Simulation summary

Task: estimate the DFT-r2SCAN result for monoclinic Rb$_{2}$KScF$_{6}$.
Answer: centroid of the occupied Rb p-projected density of states -6.79 eV and offset of the lower fluorine p-band edge above the upper rubidium p-band edge 5.20 eV

Task: estimate the optB86b-vdW result for Bi2MoO5Br2 in Amm2.
Answer: net spin moment 0.0 μB per atom

Task: estimate the DFT-HSE06 result for Sm$_{2}$(CN$_{2}$)$_{3}$ in C2/m, monoclinic (remark: 4f levels left out).
Answer: calculated band gap E$_{g}$ 3.6 eV

Task: estimate the DFT-HSE06 result for NaHgF$_{4}$ in I$\bar{4}$m2, tetragonal.
Answer: calculated band gap E$_{g}$ 2.4 eV